Computed values

Ba12Sr10CaMg (C2/m) by r2SCAN meta-GGA → density of states within about 0.4 eV of the Fermi energy 1.490 states/eV per atom
cubic Cu<sub>4</sub>PtNb (#216) by BLYP → density of states within about 0.4 eV of the Fermi energy 0.508 states/eV per atom